Computed values

gaseous IrF3(OH) (name: trifluoro(hydroxo)iridium) was studied in G0W0@ωB97X-D3(BJ)//ωB97X-D3(BJ) (remark: not checked against measurements), where its binding energy of occupied level 19, counted from the highest, with levels of like energy grouped equals 18.4 eV, its binding energy of occupied level 20, counted from the highest, with levels of like energy grouped equals 18.9 eV, its binding energy of occupied level 21, counted from the highest, with levels of like energy grouped equals 19.2 eV, its binding energy of occupied level 22, counted from the highest, with levels of like energy grouped equals 19.8 eV, its binding energy of occupied level 23, counted from the highest, with levels of like energy grouped equals 32.0 eV and its binding energy of occupied level 24, counted from the highest, with levels of like energy grouped equals 32.7 eV.